DFT results

1. silicon, (Se_Si + Ge_Si) complex, charge +1, spin 1/2, about C3v symmetry, nucleus: Si with 4 Si at 2.35 to 2.36 Å, 7.93 Å from the atom with the most spin, mean of 3 alike: hybrid DFT (HSE06) (remark: probably depends on the cell's size; the isotropic part lacks core polarization) eigenvalue of A(²⁹Si) closest to zero -9.33 MHz, intermediate-magnitude principal value of the ²⁹Si hyperfine tensor -9.99 MHz, silicon-29 hyperfine interaction along the principal axis of strongest coupling -11.3 MHz
2. pristine AlN(10-10), ordered monolayer of the sulfonic acid C12H26O3S (R-SO3H → RSO3* + H*, R = dodecyl, H* on a surface anion): r2SCAN+rVV10 on rev-vdW-DF2 geometries (remark: this kind of calculation missed its lab check) SAM packing density with the lowest energy per adsorbate (2.59 vs 3.24 vs 4.32) 3.24 molecules/nm²